Computed values

Within r2SCAN+D3(BJ), a B_{Sn} center in 1T-SnSe2 (1-in-9 replacement) is found to have a substitution energy E_sub of 2.77 eV.

An Ir_{Cd} center in wurtzite CdS (1-in-18 replacement) was studied in r2SCAN+D3(BJ), where its calculated largest energy gap near the Fermi level equals 0.759 eV and its calculated electronic gap between occupied and empty levels equals 0.759 eV. When undoped CdS (greenockite, P63mc) is measured, the band gap is 2.4 eV.

Within DFT-PBEsol, tetragonal intermetallic RhCo(101) [P4/mmm, #123] (slab thickness = 10.5 Å) is found to have a magnetization M of 1.06 μB per atom.

A slab model of the (0001) surface of intermetallic CoNi2 (thickness ≈ 12 Å, indexed as {111} in the underlying cubic cell) was studied in DFT (LDA), where its magnetization M equals 1.02 μB per atom.